- Pd in place of one Cu atom 1.8 Å below the Cu(100) surface: rev-vdW-DF2 Δz of Pd from the topmost clean-surface atoms (positive outward) -1.70 Å, Pd displacement from the ideal lattice site 0.06 Å, distance from the palladium atom to its nearest copper neighbor 2.57 Å, net Bader charge of Pd -0.37 e, maximum displacement of the host atoms 0.09 Å